Calculated properties

* an O vacancy with added N near the interface of amorphous Al2O3 on amorphous InGa3Zn2O8, 0.7 Å into the amorphous Al2O3 from interface 1: HSE06 (remark: one site in one model; a lower state of another sort isn't counted; a lower structure may be missing; includes a wider rearrangement of the stack; not checked against measurements) binding energy (positive if bound) relative to a free N atom (charge +2 before and after) 1.24 eV
* O vacancy with added N near the Si4O5N2/Si(001) interface, 0.3 angstroms inside the Si4O5N2 (amorphous) from interface 1: r²SCAN (remark: one site in one model; not checked against measurements) binding energy (positive if bound) relative to a free N atom (charge 0 before and after) 5.02 eV, binding energy (positive if bound) relative to a free N atom (Fermi level at the VBM of Si) 5.03 eV, binding energy (positive if bound) relative to a free N atom (Fermi level at mid-gap of Si) 5.41 eV, binding energy (positive if bound) relative to a free N atom (Fermi level at the CBM of Si) 5.79 eV
* missing O atom with N added, near the boundary of amorphous SiO2 on amorphous InGaZnO4, 1.3 angstroms inside the InGaZnO4 (amorphous) from interface 1: r²SCAN (remark: one site in one model; a lower structure may be missing; the passivant doesn't stay bonded at the defect; includes a wider rearrangement of the stack; an unsure charge correction; not checked against measurements) binding energy (positive if bound) relative to a free N atom (Fermi level at the VBM of amorphous InGaZnO4) 4.97 eV, binding energy (positive if bound) relative to a free N atom (Fermi level at mid-gap of amorphous InGaZnO4) 2.70 eV
* near-interface V_O–N defect in the a-Al2O3/β-Ga2O3(-201) stack, 0.7 angstroms inside the Al2O3 (amorphous) from interface 2: HISS (remark: one site in one model; a lower structure may be missing; includes a wider rearrangement of the stack; an unsure charge correction; not checked against measurements) binding energy (positive if bound) relative to a free N atom (Fermi level at the VBM of β-Ga2O3) 9.08 eV, binding energy (positive if bound) relative to a free N atom (Fermi level at mid-gap of β-Ga2O3) 1.48 eV